| formula | space group | system | method | result |
|---|---|---|---|---|
| TlAgOsCl6 (thallium silver osmium chloride) | C2, monoclinic | - | r²SCAN+rVV10 shifted to the HSE06 gap | calculated absorption edge offset above E_g 0.06 eV; direct absorption onset at α = 10 μm⁻¹ 2.19 eV; 589 nm absorption coefficient due to k-conserving transitions 2.3 per μm; ideal solar conversion efficiency of a 0.5 micron thick PV cell without phonon-assisted absorption 29.3 % |
| Tl2MgBrCl3 | Immm, orthorhombic | - | r²SCAN+rVV10 | formation energy per atom -1.52 eV atom⁻¹ |
| Y6Si2AsS3 | C2/m | - | r²SCAN | ε″ (interband, 0.5 eV) 1.4; ε″ (interband, 0.75 eV) 3.2; ε″ (interband, 1 eV) 6.6; ε″ (interband, 1.25 eV) 8.9; ε″ (interband, 1.5 eV) 10; ε″ (interband, 2 eV) 8.8 |
| ScZrFeCo intermetallic | P4mm, tetragonal | - | r²SCAN | color coordinate L* 75; a* value 4; b* value -1; CIE 1976 a,b chroma 4 |
| TmZrSb | I4/mmm | - | r²SCAN | bare Drude plasma energy 3.46 eV; lowest of the three principal unscreened plasma energies 2.75 eV; position of the lowest plasmon resonance 16.35 eV; solar absorptance of an opaque sample 50 %; VLT (10 nm film) 33 %; hyperbolic spectral bandwidth Δ(ħω) 0.00 eV |
| Sc3Ru3Sn2Si (scandium ruthenium tin silicide) | P-62m, hexagonal | Ru-99 Mossbauer data | r²SCAN | isomeric shift of ruthenium referred to Ru metal -0.42 mm/s; electric quadrupole interaction parameter eQV_zz for ruthenium 0.41 mm/s; V_zz at the Ru nucleus 5.30 ×10²¹ V/m²; η of the EFG at Ru 0.17 |
| La5Sn2Ge2 (lanthanum tin germanide) | Cmce, orthorhombic | - | r²SCAN | ⟨q_Bader⟩(La) 1.35 e; ⟨q_Bader⟩(Sn) -1.75 e; ⟨q_Bader⟩(Ge) -1.64 e |
| K2CuSbCl6 | P1, triclinic | - | r²SCAN+rVV10 | hole mass 9° off [101] 1.5 m_e; hole mass 21° off [10−1] 9.4 m_e; hole mass 17° off the (010) normal 9.5 m_e |